First-principles data

compound & space group & method & result \\
\hline
ScHf2Sb & Cmcm & DFT-r2SCAN & nearest-neighbour bond length d(Sc–Sb) 2.91 Å; shortest Hf–Hf bond length 3.00 Å \\
K2LiNp2S6 & C2/m & r2SCAN+rVV10 shifted to the HSE06 gap & computed absorption onset relative to the band gap 0.02 eV; direct absorption edge (α = 10 μm⁻¹) 1.01 eV; direct-transition absorption coefficient α(589 nm) 4.0 per μm; ideal solar cell efficiency η (thickness L = 0.5 μm, direct absorption) 30.5 % \\
Na3CeI4Br2 & C2 & r2SCAN+U & absolute value of the spin moment μS at the Ce site (SOC included) 1.01 μB; net spin magnetic moment including spin–orbit interaction 0.99 μB per formula unit \\
TbRuGa3 & Pm-3m & DFT-r2SCAN & Tb 5d contribution to N(EF) in states per eV per Tb atom 0.34; Ru 4d contribution to N(EF) in states per eV per Ru atom 0.67; Ga 4s contribution to N(EF) in states per eV per Ga atom 0.038; Ga 4p contribution to N(EF) in states per eV per Ga atom 0.18 \\
Rh3IrPt2 & P4/mmm & DFT-r2SCAN & magnetic moment per atom 0.00 μB per atom \\
RbCuPaS3 & Cmcm & r2SCAN+rVV10 & centroid of the occupied Pa 5f PDOS (E_VBM = 0) -1.29 eV; number of electrons in occupied 3p states per S atom 4.7; centroid of the occupied S 3p PDOS (E_VBM = 0) -4.03 eV \\
VCrAl & I4mm & DFT-r2SCAN & Curie temperature 1940 K; mean-field estimate of the ordering temperature 2930 K; asymptotic Curie temperature -4700 K; spin-wave bandwidth 862 meV \\
Pt5Ag4 & I4/mmm & DFT-r2SCAN & volume-specific absorption cross-section σ_abs/V of a small sphere in H₂O (400–700 nm) 18 μm²/μm³; volume-specific absorption cross-section σ_abs/V of a small sphere in H₂O (700–1350 nm) 3.2 μm²/μm³ \\
K2Cu(SeO3)2 & C2/m & DFT-HSE06 & computed bandgap 4.04 eV \\
Ba8As5I & I-4 & r2SCAN+rVV10 & nearest-neighbour bond length d(Ba–As) 3.23 Å; nearest-neighbour bond length d(Ba–I) 3.53 Å \\
Y2(CO3)3 & I213 & DFT-HSE06 & computed minimum direct band gap 7.79 eV; computed Eg (with SOC) 7.72 eV \\
K2Cu(CO3)2 & Fdd2 & DFT-r2SCAN & electron DOS effective mass 7.3 m0; 300 K effective density of conduction-band states NC 4.9e+20 per cm³; energy distance to the next-lowest conduction band with the same spin orientation 0.00 eV; absolute energy difference between the majority- and minority-spin conduction band edges 3.06 eV; hole effective mass mp* 12 m0; valence band DOS mass 12 m0 \\
Rb3Ce2InSe6 & C2/m & r2SCAN+rVV10 & energy offset ΔE to the next same-spin valence band 0.00 eV; energy offset to the valence-band maximum of the other spin channel 1.55 eV \\
Pd2InGa & P21 & DFT-r2SCAN & interband contribution to ε2 at 3 eV 13; interband contribution to ε2 at 5 eV 6.4 \\
Ca3PaZr2P6 & C2/m & DFT-r2SCAN & DOS(EF) (with SOC) 0.31 per eV per atom \\
La12Co5Ni & C2/m & r2SCAN+rVV10 & number of electrons in occupied 5d states per La atom 2.2; occupied La 5d band centre relative to EF -1.65 eV; number of electrons in occupied 4f states per La atom 0.2; occupied La 4f band centre relative to EF -1.45 eV; number of electrons in occupied 3d states per Co atom 8.0; occupied Co 3d band centre relative to EF -1.68 eV \\
Sc3CO2 & Immm & DFT-r2SCAN & unscreened Drude plasma frequency ħω_p 4.85 eV; lowest unscreened intraband plasma energy over electric-field directions 4.64 eV; first (lowest) plasmon energy 1.84 eV; photon-energy span of the clear window above the plasmon 0.37 eV; solar energy absorption of an opaque layer 48 %; T_lum (film thickness 10 nm) 76 % \\
Y3Te2S & C2/m & r2SCAN+rVV10 & hyperbolic window width 0.19 eV; average interband dielectric loss factor ε″ over the 800–2500 nm band 22 \\
Pd4Zn3In & R-3m & DFT-r2SCAN & R at λ = 450 nm 46 %; R at λ = 550 nm 52 %; R at λ = 633 nm 69 %; R at λ = 650 nm 72 % \\
α-MoCl3 & - & r2SCAN+U+rVV10 & valence band DOS mass 3.2 m0; valence band effective density of states Nv at 300 K 1.5e+20 per cm³; energy offset ΔE to the next same-spin valence band 0.20 eV \\
SrMnSeO6 & P312 & r2SCAN+U & mean local plus induced spin moment per Mn atom 3 μB \\
ScZr3F15 & R-3c & DFT-r2SCAN & bulk elastic modulus 101 GPa \\
K2Al2Sb3 & P21/c & r2SCAN+rVV10 shifted to the HSE06 gap & n∞ 2.93; ion-clamped dielectric constant 8.57; index of refraction n for 589 nm light 3.45; double refraction at long wavelengths 0.327; Δn at 589 nm 0.592; direct absorption edge (α = 1 μm⁻¹) 1.76 eV \\
ThPSe & P4/nmm & DFT-r2SCAN & interband contribution to ε2 at 0.5 eV 9.6; interband contribution to ε2 at 0.75 eV 2.4; interband contribution to ε2 at 1 eV 1.4; interband contribution to ε2 at 1.25 eV 1.3; interband contribution to ε2 at 1.5 eV 1.9; interband contribution to ε2 at 2 eV 3.0 \\
BaPbSiS4 & P21/m & r2SCAN with spin–orbit coupling & r2SCAN band gap with spin-orbit coupling 2.57 eV \\
La2TiPd3Sn4 & P-4m2 & DFT-r2SCAN & abs(CQ) for Ti 5.41 MHz; highest ν_NQR(Ti) 1.16 MHz \\
Y2Ir2Ga & C2/c & DFT-r2SCAN & nearest-neighbour bond length d(Ir–Ga) 2.55 Å; nearest-neighbour bond length d(Y–Ir) 2.89 Å \\
CuPS3 & P42/mnm & DFT-r2SCAN & energy separation between the two highest valence bands 0.00 eV \\
GaSn2Ge & I-42d & DFT-r2SCAN & shear modulus G 12.0 GPa; Young's modulus of elasticity 33.2 GPa; transverse contraction ratio 0.39; calculated density 5.44 g/cm³; inverse volume compressibility 48.4 GPa; universal anisotropy index A^U 1.1 \\
CaCuP & P-6m2 & DFT-r2SCAN & ρλ product along the least favorable axis 37.2 ×10⁻¹⁶ Ω m² \\
Sc3AsPO & P21/m & DFT-r2SCAN & elastic stiffness C44 44.0 GPa; elastic stiffness C55 44.6 GPa; elastic stiffness C66 75.2 GPa; elastic stiffness C15 -0.3 GPa; elastic stiffness C25 -5.0 GPa; elastic stiffness C35 -3.1 GPa \\
CaEuH2Br2 & P4mm & DFT-r2SCAN & magnetic moment at the Eu site 6.70 μB \\